With TASK, we obtain for interstitial Si near the interface of HfO2/SiO2 on Si(001) (2.2 Å into the amorphous SiO2 from interface 2, the first interface of SiO2 with HfO2, bonded to 4 O at charge +2, bonded to 2 O at charge 0) (remark: one site in one model; one charge is only metastable; includes a wider rearrangement of the stack; the defect moves or rebonds away from this site; not converged with the cell's size; its depth differs with its charge; the same calculation in HSE06 missed its lab check) an E_t − E_v (+2/+1), Si of 1.27 eV.
Calculations on interstitial O in the SiO2/Si(110) interface region (depth 5.7 Å in a-SiO2 from interface 2, q = 0: 1 H and 1 O neighbours, q = -2: 1 H and 1 Si neighbours) with r²SCAN (remark: one site in one model; the defect moves or rebonds away from this site; not converged with the cell's size; the same calculation in HSE06 missed its lab check) yield an E_t − E_v (0/-2), Si of 0.25 eV.